monoclinic SrAu$_3$Sn$_2$ (#12) by DFT-r2SCAN -> mean Bader charge (Sr) 1.43 e, mean Bader charge (Au) -0.71 e, mean Bader charge (Sn) 0.36 e
Sc4Ag3In2 (C2/m) by DFT-r2SCAN -> mean Bader charge (Sc) 1.41 e, mean Bader charge (Ag) -1.19 e, mean Bader charge (In) -1.03 e
orthorhombic Na$_2$CuAlAs$_2$ (#72) by DFT-r2SCAN -> mean Bader charge (Na) 0.83 e, mean Bader charge (Cu) 0.10 e, mean Bader charge (Al) 2.02 e, mean Bader charge (As) -1.89 e
tetragonal YPtAl$_6$ (#123) by DFT-r2SCAN -> mean Bader charge (Y) 1.60 e, mean Bader charge (Pt) -4.32 e
Co2Ni2Pt3 (C2/m) by DFT-r2SCAN -> mean Bader charge (Co) 0.30 e, mean Bader charge (Ni) 0.18 e, mean Bader charge (Pt) -0.32 e
tetragonal Sc$_4$Rh$_5$Cu (#123) by DFT-r2SCAN -> mean Bader charge (Sc) 1.56 e, mean Bader charge (Rh) -1.26 e, mean Bader charge (Cu) 0.05 e
antiperovskite Mn3InN (Pm-3m) by DFT-r2SCAN -> mean Bader charge (Mn) 0.74 e, mean Bader charge (In) -0.55 e, mean Bader charge (N) -1.67 e
orthorhombic MgCu$_5$Au$_7$ (#44) by DFT-r2SCAN -> mean Bader charge (Mg) 1.66 e, mean Bader charge (Cu) 0.26 e, mean Bader charge (Au) -0.42 e
orthorhombic Gd$_2$Pt (#62) by DFT-r2SCAN -> mean Bader charge (Gd) 1.29 e, mean Bader charge (Pt) -2.58 e
La2PtO2 (I4/mmm) by DFT-r2SCAN -> mean Bader charge (La) 1.98 e, mean Bader charge (Pt) -1.31 e, mean Bader charge (O) -1.33 e
Y2Rh2Al (C2/c) by DFT-r2SCAN -> mean Bader charge (Y) 1.63 e, mean Bader charge (Rh) -2.16 e, mean Bader charge (Al) 1.08 e
tetragonal CaPd$_2$Ga$_2$ (#129) by DFT-r2SCAN -> mean Bader charge (Ca) 1.44 e, mean Bader charge (Pd) -0.91 e, mean Bader charge (Ga) 0.20 e